With HSE06+D3, we obtain for C2H6N10O2 in P-1 ((001) in-plane biaxial strain of -1%) a calculated bandgap of 4.68 eV. With rev-vdW-DF2, we obtain for Ga4TeSe3 in P63mc (+1.5% [1-100] uniaxial strain, lateral dimensions fixed) a mean nearest-neighbour distance of 2.499 angstrom, a shortest bond length from Te to its first coordination sphere of 2.635 angstrom and a longest center-to-vertex distance in the Te coordination polyhedron of 2.643 angstrom. Calculations on ScAgGa in P-62m with PET-OMat-S (machine-learned potential) yield an E_form of -0.40 eV atom⁻¹. Calculations on SrPbCuO2F2 in Cmcm with SevenNet-0 (machine-learned potential) yield a B_0 of 82 GPa. Calculations on CaLaAgSSe2 in Cmcm with r²SCAN yield a Debye temperature from elastic constants of 198.9 K. Calculations on La2AlTe in R-3m with r²SCAN yield an atomic volume of 33.8 A^3/atom. With revTPSS, we obtain for Hf6Bi2P in P-62m a reflectance R at λ = 589 nm of 60.10 %, a n at 589 nm of 3.671, an imaginary refractive index (589 nm) of 3.870, a n at 193 nm of 1.908 and an imaginary refractive index (193 nm) of 2.280. Calculations on CrAs2 in Pa-3 with OFR2 yield a magnetic moment of 0.88 μ_B/atom.